Computed values

r2SCAN meta-GGA gives Ba6Ge2Bi in No. 71 a minimum Ge–Ge interatomic distance of 2.62 Å, a minimum Ba–Ge interatomic distance of 3.34 Å and a minimum Ba–Bi interatomic distance of 3.63 Å.
r2SCAN meta-GGA gives Y2Si3 in No. 44 a minimum Si–Si interatomic distance of 2.31 Å and a minimum Y–Si interatomic distance of 2.94 Å.
r2SCAN meta-GGA gives Ga12NiDy4 in No. 229 a minimum Ni–Ga interatomic distance of 2.45 Å, a minimum Ga–Ga interatomic distance of 2.79 Å and a minimum Dy–Ga interatomic distance of 3.00 Å.
r2SCAN meta-GGA gives Ga3IrScY2Ge2 in No. 38 a minimum Ir–Ga interatomic distance of 2.60 Å, a minimum Ga–Ge interatomic distance of 2.66 Å, a minimum Sc–Ir interatomic distance of 2.71 Å and a minimum Y–Ir interatomic distance of 2.88 Å.
r2SCAN meta-GGA predicts that Rh2Ca3H12 in No. 164 has a minimum Rh–H interatomic distance of 1.64 Å and a minimum Ca–H interatomic distance of 2.41 Å.
r2SCAN meta-GGA predicts that Ga3IrZr3 in No. 63 has a minimum Ga–Ga interatomic distance of 2.46 Å, a minimum Ir–Ga interatomic distance of 2.50 Å and a minimum Zr–Ga interatomic distance of 2.74 Å.
r2SCAN+rVV10 gives IrLa3Se2 in No. 70 a minimum La–Ir interatomic distance of 2.81 Å and a minimum La–Se interatomic distance of 3.08 Å.
r2SCAN+rVV10 predicts that TlPaBr6 in C2/m has a minimum Pa–Br interatomic distance of 2.69 Å and a minimum Tl–Br interatomic distance of 3.26 Å.
r2SCAN+rVV10 predicts that MgC20N2F28 in No. 2 has a minimum C–F interatomic distance of 1.32 Å, a minimum C–N interatomic distance of 1.40 Å and a minimum Mg–N interatomic distance of 2.00 Å.
r2SCAN+rVV10 gives NaInNpS4 in Imma a minimum In–S interatomic distance of 2.61 Å, a minimum Na–S interatomic distance of 2.66 Å and a minimum Np–S interatomic distance of 2.71 Å.
r2SCAN meta-GGA gives BeLiKO2 in No. 15 a minimum Be–O interatomic distance of 1.67 Å, a minimum Li–O interatomic distance of 1.94 Å and a minimum K–Li interatomic distance of 2.51 Å.
r2SCAN meta-GGA gives AuPtMg in No. 8 a minimum Mg–Pt interatomic distance of 2.74 Å, a minimum Mg–Au interatomic distance of 2.78 Å and a minimum Pt–Au interatomic distance of 2.79 Å.
r2SCAN meta-GGA gives In2Pd2La in No. 139 a minimum Pd–Pd interatomic distance of 2.66 Å, a minimum Pd–In interatomic distance of 2.73 Å and a minimum La–Pd interatomic distance of 3.37 Å.
r2SCAN meta-GGA gives HfZr5C4 in C2/m a minimum Zr–C interatomic distance of 2.25 Å and a minimum Hf–C interatomic distance of 2.35 Å.
r2SCAN meta-GGA gives Pt3NiCaB in No. 65 a minimum Pt–B interatomic distance of 2.17 Å, a minimum Ni–Pt interatomic distance of 2.57 Å, a minimum Ca–Ni interatomic distance of 3.10 Å and a minimum Ca–Pt interatomic distance of 3.10 Å.
r2SCAN meta-GGA predicts that TiVMo4 in P4/mmm has a minimum Mo–Mo interatomic distance of 2.67 Å, a minimum V–Mo interatomic distance of 2.69 Å and a minimum Ti–Mo interatomic distance of 2.75 Å.
r2SCAN+rVV10 predicts that Bi4Rh2Sr3 in No. 12 has a minimum Rh–Bi interatomic distance of 2.69 Å, a minimum Sr–Rh interatomic distance of 3.16 Å and a minimum Sr–Bi interatomic distance of 3.39 Å.
r2SCAN+U predicts that Ra2ScUO6 in Fm-3m has a minimum Sc–O interatomic distance of 2.14 Å, a minimum U–O interatomic distance of 2.16 Å and a minimum Ra–O interatomic distance of 3.04 Å.
r2SCAN meta-GGA predicts that AlCaGeF in No. 129 has a minimum Ca–F interatomic distance of 2.35 Å and a minimum Al–Ge interatomic distance of 2.57 Å.
r2SCAN meta-GGA gives ZnCu2O4 in No. 88 a minimum Cu–O interatomic distance of 1.82 Å and a minimum Zn–O interatomic distance of 2.13 Å.
r2SCAN meta-GGA predicts that HfPt5Al in P4/mmm has a minimum Pt–Al interatomic distance of 2.52 Å and a minimum Hf–Pt interatomic distance of 2.83 Å.
r2SCAN meta-GGA gives Rb2TiI6O18 in No. 148 a minimum I–O interatomic distance of 1.80 Å, a minimum Ti–O interatomic distance of 1.95 Å and a minimum Rb–O interatomic distance of 2.95 Å.
r2SCAN meta-GGA predicts that ordered Ba0.125Ca0.875 in No. 71 has a minimum Ca–Ca interatomic distance of 3.77 Å and a minimum Ba–Ba interatomic distance of 3.93 Å.
r2SCAN+U gives CoCaSrO4 in No. 2 a minimum Co–O interatomic distance of 1.76 Å, a minimum Ca–O interatomic distance of 2.33 Å and a minimum Sr–O interatomic distance of 2.46 Å.
r2SCAN meta-GGA predicts that dihafnium silicide in No. 189 has a minimum Hf–Si interatomic distance of 2.63 Å.
r2SCAN meta-GGA gives AlGa8Zn2 in No. 12 a minimum Zn–Ga interatomic distance of 2.51 Å, a minimum Ga–Ga interatomic distance of 2.60 Å and a minimum Zn–Al interatomic distance of 2.60 Å.
r2SCAN meta-GGA predicts that Ga2Ni4YLa2 in No. 12 has a minimum Ni–Ga interatomic distance of 2.40 Å, a minimum Y–Ni interatomic distance of 2.80 Å and a minimum La–Ni interatomic distance of 2.82 Å.
r2SCAN+rVV10 gives CuTl2KCl5 in No. 72 a minimum Cu–Cl interatomic distance of 2.24 Å, a minimum Tl–Cl interatomic distance of 3.03 Å and a minimum K–Cl interatomic distance of 3.27 Å.
r2SCAN+rVV10 gives KTlNbCl6 in P-31c a minimum Nb–Cl interatomic distance of 2.42 Å, a minimum K–Cl interatomic distance of 3.11 Å and a minimum Tl–Cl interatomic distance of 3.15 Å.
r2SCAN meta-GGA predicts that AuAgCuMg3Y3 in No. 174 has a minimum Mg–Cu interatomic distance of 2.72 Å, a minimum Mg–Au interatomic distance of 2.95 Å, a minimum Mg–Ag interatomic distance of 2.96 Å and a minimum Y–Au interatomic distance of 3.03 Å.
r2SCAN meta-GGA predicts that In5Sc2La2Ca in No. 127 has a minimum Sc–In interatomic distance of 2.94 Å, a minimum La–Sc interatomic distance of 3.06 Å and a minimum Ca–In interatomic distance of 3.30 Å.
r2SCAN meta-GGA gives Au4Sc3Y in No. 166 a minimum Sc–Au interatomic distance of 2.80 Å and a minimum Y–Au interatomic distance of 3.06 Å.